Computed values

Ti2NbAu2B4 (R-3m) (no spin) was studied in r2SCAN meta-GGA, where its mass density equals 9.77 g/cm3, its cohesive energy equals 5.99 eV/atom and its total DOS at the Fermi energy equals 0.386 per eV per atom. hexagonal CuOs15 (P-6m2) (treated as non-magnetic) was studied in r2SCAN meta-GGA, where its mass density equals 21.75 g/cm3, its cohesive energy equals 7.67 eV/atom and its total DOS at the Fermi energy equals 0.856 per eV per atom.